Within HSE, Ag substituting for Hg (site 3 of 3) in MgCdHg3S5 (space group Imm2) (16.7% Ag) (remark: doubtful) is found to have a net spin moment of the cell of 0.000 μB and a largest spin moment on one atom of 0.000 μB.